| Compound | Method | Calculated minimum direct energy gap [eV] | measured |
|---|---|---|---|
| γ-InSe | vdW-DF-cx | 0.252 | smallest direct gap = 1.35 eV (rhombohedral) |